Calculated properties

When the (101) face of ThCr2Si2-type BaRh2As2 (thickness t = 11.5 Å) is calculated with r2SCAN, the specific surface energy is 0.84 J/m^2.
We ran r2SCAN+D3(BJ) on the (110) face of cubic Ra2TlTaO6 [Fm-3m] (thickness t = 6.0 Å) (remark: doubtful: it includes the strain energy of another functional's geometry) and found that its specific surface energy is 1.29 J/m^2.
When the (101) face of tetragonal PdZnIn4 [P4/mmm] (thickness t = 11.1 Å) is calculated with HSE06 (remark: doubtful: it includes the strain energy of another functional's geometry), the specific surface energy is 0.67 J/m^2.
We ran vdW-DF2 on the (110) face of tetragonal TiVCrMn [P4mm] (thickness t = 8.2 Å) (remark: doubtful: it includes the strain energy of another functional's geometry) and found that its specific surface energy is 2.38 J/m^2.